First-principles data

vdW-DF-cx predicts that TlInAl<sub>2</sub>Po<sub>4</sub> (space group I422) has an elastic Debye temperature of 149.2 K.
PBEsol predicts that Ba2CaF6 (space group Immm) has an elastic Debye temperature of 298.8 K.
PET-OMAD-S (machine-learned potential) predicts that Cd<sub>4</sub>HgS<sub>2</sub>Te<sub>3</sub> (space group Cm) has an elastic Debye temperature of 165.6 K.
MACE-MPA-0 (machine-learned potential) predicts that RbInBr<sub>2</sub> (space group C2/c) (remark: doubtful: it relaxed to a cell whose proportions differ from the given one's by over 8%) has an elastic Debye temperature of 105.4 K.